DFT results

double perovskite Ca2AlNbO6 by r²SCAN → highest polar longitudinal frequency 798 cm-1
PbC12N4H10Cl2 (space group P-1) by r²SCAN and r²SCAN+rVV10 → highest polar longitudinal frequency 3191 cm-1
Sr3AlAs3 (space group Cmce) by r²SCAN and r²SCAN+rVV10 → highest polar longitudinal frequency 358 cm-1
CoAuF6 (space group P-1) by r²SCAN+U+rVV10 and HSE06 → highest polar longitudinal frequency 749 cm-1
Bi3InSn2Se8 (space group C2/m) by r²SCAN and r²SCAN+rVV10 → highest polar longitudinal frequency 198 cm-1
TaVO4 (space group P21/c) by r²SCAN+U and HSE06 → highest polar longitudinal frequency 817 cm-1
AlSiO3(OH) phase Egg by r²SCAN → highest polar longitudinal frequency 3045 cm-1
BaSrCaWO6 (space group P-1) by r²SCAN → highest polar longitudinal frequency 734 cm-1